First-principles data

At the transition-state theory on RPBE with PBEsol's prefactor level, an isolated W adatom on Rh(111) under 3% biaxial compressive strain (remark: not checked against measurements) shows a rate per path of hopping in the easiest direction (25 °C) of 5.6e+06 s⁻¹, a rate per path of hopping in the easiest direction (100 °C) of 7.9e+07 s⁻¹, a rate per path of hopping in the easiest direction (250 °C) of 1.6e+09 s⁻¹ and a rate per path of hopping in the easiest direction (400 °C) of 8.7e+09 s⁻¹.

At the transition-state theory on RPBE with r2SCAN+rVV10's prefactor level, a single Co adatom on the Cu(111) surface whose outermost layer is one-quarter Zn (remark: not checked against measurements; the added element's arrangement is assumed) shows a rate per path of hopping in the easiest direction (25 °C) of 6.6e+08 s⁻¹, a rate per path of hopping in the easiest direction (100 °C) of 3.4e+09 s⁻¹, a rate per path of hopping in the easiest direction (250 °C) of 2.1e+10 s⁻¹ and a rate per path of hopping in the easiest direction (400 °C) of 6e+10 s⁻¹.

At the transition-state theory on r2SCAN+rVV10 level, one adsorbed H atom on an Pt(100) substrate (remark: this method missed its lab check on barriers) shows a rate per path of hopping in the easiest direction (25 °C) of 7.3e+09 s⁻¹, a rate per path of hopping in the easiest direction (100 °C) of 3.8e+10 s⁻¹, a rate per path of hopping in the easiest direction (250 °C) of 2.6e+11 s⁻¹ and a rate per path of hopping in the easiest direction (400 °C) of 7.8e+11 s⁻¹.

According to transition-state theory on r2SCAN+rVV10, a single Co adatom on the Ta(110) surface whose outermost layer is one-quarter Si (remark: not checked against measurements; the adatom is metastable, as it's lower once it enters or rearranges the surface; probably depends on the cell's size; the added element's arrangement is assumed) has a rate per path of hopping in the easiest direction (25 °C) of 6.9e-09 s⁻¹, a rate per path of hopping in the easiest direction (100 °C) of 0.00012 s⁻¹, a rate per path of hopping in the easiest direction (250 °C) of 7.6 s⁻¹ and a rate per path of hopping in the easiest direction (400 °C) of 3600 s⁻¹.

At the transition-state theory on RPBE with r2SCAN+rVV10's prefactor level, an individual Al ad-atom on Al(111) whose topmost layer has one in four atoms replaced by Mg (remark: not checked against measurements; the added element's arrangement is assumed) shows a rate per path of hopping in the easiest direction (25 °C) of 190 s⁻¹, a rate per path of hopping in the easiest direction (100 °C) of 28000 s⁻¹, a rate per path of hopping in the easiest direction (250 °C) of 7.9e+06 s⁻¹ and a rate per path of hopping in the easiest direction (400 °C) of 1.8e+08 s⁻¹.

At the transition-state theory on RPBE with r2SCAN+rVV10's prefactor level, one adsorbed P atom on an Ag(100) substrate (remark: the same calculation in r2SCAN+rVV10 missed its lab check on barriers) shows a rate per path of hopping in the easiest direction (25 °C) of 0.00022 s⁻¹, a rate per path of hopping in the easiest direction (100 °C) of 0.43 s⁻¹, a rate per path of hopping in the easiest direction (250 °C) of 2400 s⁻¹ and a rate per path of hopping in the easiest direction (400 °C) of 280000 s⁻¹.